First-principles data

hafnium palladium silicide (HfPdSi) (No. 62), Sn incorporated on the Si sublattice, 1/8 substitution
functional: DFT (PBEsol)
length of lattice vector a: 6.568 angstrom
lattice parameter b: 3.892 angstrom
c-axis length: 7.576 angstrom
doped-site bond distance d_avg, averaged over the 9 nearest neighbours: 2.757 angstrom
lattice volume change on a per-atom basis: 2.590 %

CdI2-type hafnium disulphide, freestanding sheet, thickness 1 layer
functional: r2SCAN+D3(BJ)
formation enthalpy: -1.8 eV/atom

SnGe (F-43m), (110) surface, 10.8 Å film, hydrogen-capped
functional: DFT (PBE)
valence band maximum below the vacuum level: 4.5 eV

silicon carbide (SiC) (No. 119), neutral interstitial Li atom, in-plane strain: +1% biaxial, plane: (001), cell size: 32 atoms, μ_Si at the Si-rich limit
functional: SevenNet-l3i5+D3(BJ) (machine-learned potential)
E_form: 1.0 eV